Computed values

When TiRhAs (F$\bar{4}$3m, cubic) is calculated with r2SCAN meta-GGA, the energy of formation is -1.0 eV/atom.

We ran r2SCAN meta-GGA on Fe$_8$CoNi$_3$ (C2/m, monoclinic) and found that its density of states within about 0.4 eV of the Fermi level is 0.846 states/eV per atom, its spin polarisation near the Fermi level is -68.87 %, its highest zone-centre vibration of the computed cell is 307.0 cm⁻¹ and its largest spin moment on one atom is 2.972 μB.

We ran HSE12s on wolframite-type ScTaO$_4$ ((010) biaxial strain, ε = -0.75%) and found that its theoretical smallest direct gap is 6.227 eV, its energy relative to the unstrained cell is 1.468 meV/atom and its mean in-plane stress, positive in tension is -2.732 GPa.

We ran r2SCAN meta-GGA on Nb$_3$CrC$_4$ (Pm$\bar{3}$m, cubic) ((001) plane strained biaxially by +2%, remaining dimensions unchanged) and found that its net moment is 0.3 μB/atom.

We ran r2SCAN meta-GGA on SnSi6C (Pm) (-1.5% biaxial strain in the (100) plane) and found that its volume is 18 Å³/atom.

When Heusler ZrNi2In (Fm-3m) is calculated with LAK, the energy of formation is -0.3 eV/atom.

We ran DFT (PBEsol) on Ca$_2$Ir$_2$GaSi (P4mm, tetragonal) and found that its volume is 20 Å³/atom.

When Rb$_2$In$_2$SiGe$_3$O$_{12}$ (P1, triclinic) (lattice parameters set to K$_2$In$_2$SiGe$_3$O$_{12}$ values) is calculated with HISS+SOC, the theoretical band gap is 5.8 eV.